Simulation summary

crystal & space group & theory & remark & result \\
\hline
Sr₂NiF₆ & P4₂/mnm, tetragonal & r²SCAN+U & - & hydrostatic pressure coefficient of the energy gap 4.9 meV/GPa; computed volumetric deformation potential of the energy gap -0.36 eV; computed direct-gap volume deformation potential aV -0.94 eV; volume scaling exponent of the magnetic moment -0.02; modulus of hydrostatic compression 73.5 GPa \\
Sc₄NiZn & F-43m, cubic & DFT (r2SCAN) & - & mean atomic volume 19.7 Å³/atom \\
C₁₅H₁₀ClNO & P-1, triclinic & r²SCAN+rVV10 & - & minimum carbon–hydrogen bond distance d_min 1.08 angstrom; minimum carbon–nitrogen bond distance d_min 1.32 angstrom; minimum carbon–oxygen bond distance d_min 1.35 angstrom; first-neighbor distance r(C–C) 1.36 angstrom; minimum carbon–chlorine bond distance d_min 1.74 angstrom \\
Fr₆NiSi₂O₈ & P-1, triclinic & r²SCAN+U & - & average Fr Bader charge 0.85 e; average Ni Bader charge 0.95 e; average Si Bader charge 3.27 e; average O Bader charge -1.58 e \\
CaFe₄O₆ & Cmcm, orthorhombic & hybrid DFT (HSE06) & - & computed Eg^dir 1.47 eV \\
TlPu₂F₇ & Cmmm, orthorhombic & hybrid DFT (HSE06) & - & computed electronic band gap 3.25 eV \\
BaCoIrO₆ & P312, trigonal & r²SCAN+U & - & average Ba Bader charge 1.71 e; average Co Bader charge 1.58 e; average Ir Bader charge 2.32 e; average O Bader charge -0.94 e \\
Y6PtAg5 & Cmmm & DFT (r2SCAN) & - & C_abs/V of a small sphere in water (400–700 nm) 34 μm²/μm³; C_abs/V of a small sphere in water (700–1350 nm) 6.9 μm²/μm³ \\
VPd₆Sb & P4/mmm, tetragonal & DFT (r2SCAN) & - & antimony 5p occupation number per atom 3.1; DOS-weighted average of E − EF over occupied Sb 5p states -4.88 eV \\
VMnFe4Si2 & R-3m & DFT (r2SCAN) & - & ⟨V_Bader⟩(V) 8.6 Å^3; ⟨V_Bader⟩(Mn) 9.5 Å^3; ⟨V_Bader⟩(Fe) 11.2 Å^3; ⟨V_Bader⟩(Si) 11.8 Å^3 \\
BaRuZn₃ & Pm-3m, cubic & DFT (r2SCAN) & - & CIELAB lightness 66; redness (a*) -5; b* value 17; CIELAB chroma C* 18 \\
Pt2ZnIn2 & Immm & DFT (r2SCAN) & - & C_abs/V of a small sphere in water (400–700 nm) 21 μm²/μm³; C_abs/V of a small sphere in water (700–1350 nm) 6.2 μm²/μm³ \\
hexagonal UPt₃ & - & DFT (r2SCAN) & - & absorptive part of the interband relative permittivity at 3 eV 19; absorptive part of the interband relative permittivity at 5 eV 16 \\
CoGa₂Al & Cmcm, orthorhombic & DFT (r2SCAN) & metallic, and in good metals electrons carry most of the heat & ratio of bulk modulus to shear modulus 2.00; longitudinal sound velocity 5.41 km/s; transverse elastic wave velocity vt 2.96 km/s; mean sound velocity vm 3.30 km/s; Debye characteristic temperature 409 K; minimum lattice thermal conductivity 1.1 W/m·K \\
Hf₂Pd₈P & Immm, orthorhombic & DFT (r2SCAN) & - & computed electronic band gap 0.00 eV \\
Sc3Pt2Zn3 & P-62m & DFT (r2SCAN) & - & absorptive part of the interband relative permittivity at 0.5 eV 124; absorptive part of the interband relative permittivity at 0.75 eV 79; absorptive part of the interband relative permittivity at 1 eV 43; absorptive part of the interband relative permittivity at 1.25 eV 26; absorptive part of the interband relative permittivity at 1.5 eV 18; absorptive part of the interband relative permittivity at 2 eV 16 \\